Calculated properties

* NaGe₃P₃ (Pmc2₁), at a temperature of 300 K: r2SCAN phononic part of the thermal conductivity for heat flow along the crystallographic a axis 10 W/mK, lattice thermal conductivity κl in the b direction 0.81 W/mK, κL along c 2.0 W/mK
* BaI2 (P-62m): r²SCAN+rVV10 and r²SCAN position of the strongest infrared absorption band 101 cm^-1, band strength A of the most intense IR absorption 78.4 km/mol, ΣI_IR 246 km/mol, maximum polar-mode LO frequency ωLO 130 cm^-1
* Cu6TaNbS8 (P-4m2): r2SCAN (remark: signs depend on the cell's orientation) ionic contribution to the Pockels coefficient r51 -0.10 pm/V, ionic contribution to the Pockels coefficient r13 -0.11 pm/V
* CaC₂O₂N₂ (R3c): r2SCAN static k value 9.8